Computed values

Calculations on the (100) surface of Hg2SeTe (Pmn21) (13.4 Å film) with GGA-PBEsol yield an electron affinity of 4.7 eV.

With PET-OMat-S (machine-learned potential), we obtain for MgZr5ScSn (Amm2, no. 38) a Hill shear modulus of 37.73 GPa, a Hill-averaged Young's modulus of 98.57 GPa, a highest Γ-point phonon frequency of the simulation cell of 257.9 cm-1, a ΔE_mix vs. P-6m2 MgZr6Sn and P-6m2 MgSc6Sn of 8.626 meV/atom, a Poisson's ratio (Hill) of 0.306 and a longitudinal wave velocity of the polycrystalline aggregate of 4.772 km s⁻¹.

Calculations on Mn4Co5Ni (P4/mmm, no. 123) with BEEF-vdW yield a computed band gap Eg of 0.0 eV.

With r²SCAN, we obtain for MgAu8Al2 (P-1, no. 2) an average DOS within approximately ±0.4 eV of the Fermi level of 0.233 states/eV per atom.